Formula & Symmetry & System & Theory & Remark & Net magnetic moment [μB per atom] \\
\hline
C$_4$H$_8$CuN$_2$O$_4$ & P2$_1$/c & under 2 GPa pressure & HSE06+D3 & - & 0.05 \\
MnPtSe$_4$ & C2/m & - & BEEF-vdW & doubtful: it relaxed to a cell whose proportions differ from the given one's by over 8% & 0.50 \\
FeRuGa & Amm2 & - & optPBE-vdW & - & 0.43 \\
TaWFe$_4$ & P-3m1 & - & DFT-PBEsol & doubtful & 0.27 \\